Simulation summary

The recoil ejection of TiF from the surface of initially bare TiN(100), then modified (added F: 16.8 per nm²) (kick along the outward normal to the group TiF as a whole, which has 5 Ti-N bonds to the surface and whose Ti lies 1.80 Å below the highest atom, 0.71 nm² cell at 0 K) was studied in DFT-r2SCAN, where its mean Ti–N anchoring bond length, pre-kick equals 2.16 Å, its Ti–F distance inside the group before the recoil kick equals 1.80 Å, its Q_Bader(group) before recoil equals 1.39 e, its Bader effective charge of the struck titanium atom before momentum transfer equals 2.02 e and its mean Bader charge on the bonded N neighbors before the kick equals -1.64 e.